[r2SCAN] Sr3Au8Sn3 (Pnnm): avg. Bader charge (Sr) = 1.45 e, avg. Bader charge (Au) = -0.69 e, avg. Bader charge (Sn) = 0.39 e
[r²SCAN+rVV10] UH2Cl2 (R-3m): m* of holes parallel to the (001) plane = 1.8 m_e